DFT results

With transition-state theory on r2SCAN+rVV10 (no better than guessing on published processes), we obtain for the initial uptake of tricarbonyl(trimethylenemethane)ruthenium after the inhibitor benzotriazole (100 Pa; a layer with a one-molecule gap in each cell wherever it stays) on bare (100) face of TiN vs. amorphous SiO2 with 4.1 OH per nm² (precursor pressure of 10 Pa) (remark: this method missed its lab check on sticking probabilities; first steps on ideal surfaces, not a film's selectivity; one patch of a glass that a learned potential made; the reference surface relaxed to a lower form; the slab has a lower form; this approach missed its lab check on selectivity; uptake on SiO2 may be too low; uptake on TiN(100) is rough) a log10 of the uptake rate on TiN(100) over that on SiO2 at 150 °C of -27.3.